crystal & space group & case & functional & result \\
\hline
KCuO & I4/mmm & +3% biaxial strain in the (001) plane & SevenNet-l3i5 (machine-learned potential) & min. optical phonon freq. at Γ (imag. as negative) 58.47 cm^-1 \\
Y$_2$GaP & C2/m & - & PET-OMat-S (machine-learned potential) & atomic volume 24.4 Å3/atom \\